Simulation summary

- a-InGaZnO$_4$ at a low density of 5.53 g/cm³, O atom (of those within 4 Å) whose 1s level changes most at an O vacancy (charge +2): HSE06 on r2SCAN geometries (remark: such values missed their lab check; a learned potential made the glass; some sites include a lasting rearrangement of the glass) size of the quadrupole coupling C_Q of ¹⁷O (mean over 32 sites) 4.41 MHz, size of the quadrupole coupling C_Q of ¹⁷O (lowest of 32 sites) 1.76 MHz, size of the quadrupole coupling C_Q of ¹⁷O (highest of 32 sites) 7.17 MHz, scatter (1σ) of the size of the quadrupole coupling C_Q of ¹⁷O (over 32 sites) 1.57 MHz, size of the quadrupole coupling C_Q of ¹⁷O (mean over the 5 sites where it's bonded to 2 In and 1 Ga) 5.84 MHz, size of the quadrupole coupling C_Q of ¹⁷O (mean over the 3 sites where it's bonded to 2 In, 1 Ga and 1 Zn) 4.06 MHz